* inverse perovskite Sr3SnO, substitutional Mn on the Sr site: r2SCAN+rVV10 with HSE06 band edges unpaired electron number in the q = 0 state 5
* K3Zn2F7 in I4/mmm, O on F's site, site 8g at 0 0.5 0.09: r2SCAN with HSE06 band edges unpaired electron number in the q = +1 state 2, unpaired electron number in the q = 0 state 1, unpaired electron number in the q = -1 state 0.00
* cubic CaPbF6 (calcium hexafluoroplumbate) in Fm-3m, substitutional Li on the Ca site: r2SCAN with HSE06 band edges (remark: further charges may be stable) unpaired electron number in the q = 0 state 1, unpaired electron number in the q = -1 state 0.00
* orthorhombic Y2WO6 (yttrium oxytungstate) in P212121, W self-interstitial: r2SCAN with HSE06 band edges (remark: further charges may be stable; From another starting structure this defect rearranged the whole cell, so a lower form exists, its energies are upper limits, and its levels may be wrong) unpaired electron number in the q = +6 state 0.00, unpaired electron number in the q = +5 state 1, unpaired electron number in the q = +2 state 0.00, unpaired electron number in the q = +1 state 1, unpaired electron number in the q = 0 state 0.00